Simulation summary

Q: What does r²SCAN give for N at the Σ17 (530)[001] symmetric tilt grain boundary in bcc Mo (one solute atom per 0.87 nm²) (remark: not checked against measurements)?
A: The EFS^seg (interstitial site in bulk Mo, solute unmoved by the cleavage, negative = binding) is -2.60 eV.

Task: estimate the r²SCAN+rVV10 result for the reaction Si-H + HF → Si-F + H2 of one molecule with one Si-H bond in amorphous hydrogenated silicon with 10 at.% hydrogen content (simulated as H₁₂Si₁₀₈) (at one 1.49 Å bond picked for a low transition state, with the attacked Si bonded to H at 1.49, H at 1.49, Si at 2.30 and Si at 2.30 Å, and the leaving H to Si at 1.49 Å, the 2nd of 2 such, at the transition state) (remark: a learned potential made the glass; other bonds change too; the highest of 2 saddles).
Answer: Bader atomic charge Q of the attacked silicon centre 0.65 e, Bader charge q(H) of the leaving atom -0.47 e, Bader charge of the fluorine from the molecule -0.82 e and atoms-in-molecules (AIM) net charge of the transferred hydrogen 0.41 e

Q: What does PBEsol ΔSCF on r²SCAN+rVV10 geometries give for a Cl atom (in ClMoO2; bonded to Mo) of the adsorbed product of the step MoO2Cl2 → MoO2Cl* + Cl* on clean m-HfO₂(-111) (surface concentration Γ = 0.76 nm⁻²) (remark: not checked against measurements; the product may have lower forms)?
A: The Cl 2p3/2 core-electron binding energy shift (ΔCEBE) relative to Cl bound to Mo in an isolated MoO₂Cl₂ molecule is -1.66 eV.

Q: What does r²SCAN give for interstitial C at the (211) twin boundary in θ-CuAl2 (best interstitial site found, one segregated atom per 0.74 nm² of boundary plane) (remark: not checked against measurements)?
A: The interstitial segregation energy with respect to bulk CuAl₂ (negative if segregation is exothermic) is -0.20 eV.